Simulation summary

ZnAuFe [P4/nmm, tetragonal], (101) facet, slab thickness = 11.3 Å
functional: HSE12s
near-Fermi-level density of states (DOS, window half-width ≈ 0.2 eV): 0.303 states/eV per atom
highest spin magnetic moment among all atomic sites: 3.460 μB

PbLa [I4_1/amd, tetragonal], (001) facet, slab thickness = 16.6 Å
functional: r2SCAN meta-GGA
specific surface energy: 0.52 J m⁻²

CsAsF4 [C2, monoclinic], (100) facet, slab thickness = 7.6 Å
functional: HSEsol+SOC
E_vac − E_CBM: 1.51 eV

VRuCoPt [Pmmm], neutral Ru-on-V antisite, 32-atom cell, from the pure elements
functional: DFT (PBEsol)
energy of formation: 2.04 eV

RhNiCuGa [F-43m]
functional: MACE-MPA-0 (machine-learned potential)
isotropic aggregate V_P: 4.948 km/s
v_t (polycrystal): 2.125 km/s
Debye temperature from elastic constants: 306.1 K

VRh2, (100) film, about 10 Å thick, with Pt for the outermost Rh
functional: r2SCAN meta-GGA
near-Fermi-level density of states (DOS, window half-width ≈ 0.2 eV): 0.933 states/eV per atom

VNbAs2Te2 [C2/c, monoclinic]
functional: r2SCAN meta-GGA
magnetic moment per atom: 0.27 μ_B/atom

CuInTe2 [I-42d], Ti substituting for In, 1 in 10
functional: DFT (PBEsol)
total spin magnetic moment of the cell: 0.999 μB
highest spin magnetic moment among all atomic sites: 0.795 μB

Pb2Cs4Cl4I3Br [Amm2, orthorhombic]
functional: optB88-vdW
V/N: 41.7 A^3/atom

FeLiO3 [R-3, rhombohedral], substitutional Co on the Fe site, 1/8 substitution
functional: mBEEF
total spin magnetic moment of the cell: 1 μB
highest spin magnetic moment among all atomic sites: 2.367 μB

TiS [I4_1md, tetragonal], substitutional Bi on the Ti site, 1/18 substitution
functional: r2SCAN meta-GGA
lattice constant a: 3.276 Å
lattice parameter c: 11.46 Å
average distance from the dopant site to its 6 nearest neighbors: 2.712 Å
relative change in volume per atom: 3.949 %

NiRuSc2 [P4/mmm, tetragonal]
functional: BEEF-vdW
remark: doubtful
avg. Fermi velocity v_F: 3.768 10⁵ m/s

ZnSrAsF, slab model of the (100) surface, roughly 8 Å in thickness, outermost As sites occupied by Sb
functional: AM05
E_vac − E_CBM: 2.26 eV

SnNiMn [P6_3/mmc, hexagonal]
functional: r2SCAN meta-GGA
magnetic moment per atom: 1.31 μ_B/atom

SnHfGe2O8 [Imm2, orthorhombic], (100) facet, slab thickness = 9.8 Å
functional: HISS
computed E_g^dir: 3.623 eV

Au5Pd4Sc [P-1, triclinic], (001) facet, slab thickness = 6.1 Å
functional: r2SCAN meta-GGA
work function: 5.01 eV

HgPb2Br4 [C2/m], (110) surface, 12.7 Å film
functional: HSEsol
remark: doubtful: it includes the strain energy of another functional's geometry
specific surface energy: 0.16 J m⁻²

Co3Fe5V8Ta8 [P422, tetragonal]
functional: DFT-LDA
remark: doubtful: it includes the strain energy of another functional's geometry
ΔE_f: -0.11 eV atom⁻¹

AlGa4PSb4 [R3m, rhombohedral], substitutional Zn on the Ga site (site 3 of 4), 1/12 substitution
functional: DFT-LDA
near-Fermi-level density of states (DOS, window half-width ≈ 0.4 eV): 0.146 states/eV per atom

NbHf2C3 [P-3m1, trigonal], neutral Hf monovacancy, 24-atom host supercell, chemical potentials taken from the elemental phases
functional: r2SCAN meta-GGA
energy of formation: 8.21 eV

Co5Mn [P4/mmm, tetragonal], (101) facet, slab thickness = 11.9 Å
functional: HSE06 hybrid DFT
near-Fermi-level density of states (DOS, window half-width ≈ 0.2 eV): 0.237 states/eV per atom
electron spin polarization in an energy window around E_F: -1.15 %
highest spin magnetic moment among all atomic sites: 3.883 μB

Al3Ta2Hf4C3 [C2/c, monoclinic], neutral Al monovacancy (site 1 of 2), 24-atom simulation cell
functional: DFT (PBEsol)
near-Fermi-level density of states (DOS, window half-width ≈ 0.4 eV): 0.461 states/eV per atom

ordered In0.75Al0.25As [R-3m, rhombohedral], neutral antisite Al on the As sublattice (next to 6 In), 32-atom host supercell, chemical potentials taken from the elemental phases
functional: PET-OMAD-S (machine-learned potential)
energy of formation: 0.81 eV

Pd2Sr3As3 [Cmcm, orthorhombic]
functional: DFT (PBEsol)
Debye temperature from elastic constants: 264.5 K